[HSE06 hybrid DFT] VFeF6 (space group R-3), under biaxial strain of -2% in the (0001) plane (remark: doubtful): theoretical band-gap energy = 2.52 eV
[SevenNet-l3i5 (machine-learned potential)] TiCu2 (space group Fd-3m): V/N = 13.5 Å³/atom